Computed values

With rSCAN, we obtain for olivine lithium iron(II) arsenate (remark: not the ground state) a largest spin moment on one atom of 3.659 μB. With r²SCAN, we obtain for PtNi7Ge7Si in Cm (+1.6% biaxial strain in the (001) plane) a density of states within about 0.4 eV of the Fermi level of 0.325 states/eV per atom and a mean in-plane stress, positive in tension of 2.366 GPa. With MACE-MPA-0 (machine-learned potential), we obtain for HfCoVSi2 in I-4m2 a volume of 14.5 Å³/atom. As measured, unstrained Na2S (Fm-3m) has a static permittivity of 5. With PBE, we obtain for cubic disodium sulfide (+1% biaxial strain in the (001) plane) a static permittivity of 7.2.